{"compound": "CdZn4S5", "space_group": "R3m", "system": "+0.75% uniaxial strain along [0001]", "method": "PBEsol", "me* [mₑ]": 0.16}
{"compound": "As2GaIn2P", "space_group": "P3m1, No. 156", "system": "+3% uniaxial strain along [0001], other dimensions held", "method": "SevenNet-l3i5 (machine-learned potential)", "lowest zone-centre optic mode frequency (negative when imaginary) [1/cm]": 52.84}